| Compound | System | Theory | Remark | Result |
|---|---|---|---|---|
| CH₃NH(ads) → CH₂NH(ads) + H(ads) on Si-terminated RhSi(011) (MnP type, axes b < a < c) | - | RPBE//rev-vdW-DF2 | not checked against measurements | reaction energy (each species adsorbed separately) 0.88 eV |
| amorphous HfO2 with 6.7 OH per nm² | reaction [C5H7O2]* + Hf(MeCp)2Me(OMe) → Me* + [C5H7O2]Hf(MeCp)2(OMe)* (Hf(MeCp)2Me(OMe) = methoxo(methyl)bis(methylcyclopentadienyl)hafnium) at a full inhibitor layer of acetylacetone (enol) (bound by Hacac + OH* → C5H7O2* + H2O; 3.3 per nm²), less one molecule per cell,, 1.19 nm² cell | rev-vdW-DF2//r2SCAN+rVV10 | not checked against measurements; a product has no bond to the surface, and might desorb; one patch of a glass that a learned potential made | reaction energy (from the separated reactants to the adsorbed products) 0.47 eV |